r2SCAN molecular dynamics run on rearranged amorphous InGaZnO4 with OH, then modified by adding 0.9 HF per nm², recoil ejection of F from the surface, single recoil event of 5.699 eV, F knocked outward at 0° to the surface normal, starting 0.22 Å below the highest atom, 1 F-Ga bond to the substrate, 1.16 nm² supercell at 0 K (remark: the fragment may still share charge with the slab where its flight was stopped; a learned potential made the glass) finished: F height change z(7.27 fs) − z(0) = 0.54 Å, F height change z(15.44 fs) − z(0) = 1.07 Å, F height change z(24.42 fs) − z(0) = 1.57 Å, F height change z(33.42 fs) − z(0) = 2.02 Å, F height change z(45.42 fs) − z(0) = 2.54 Å, F height change z(57.42 fs) − z(0) = 3.03 Å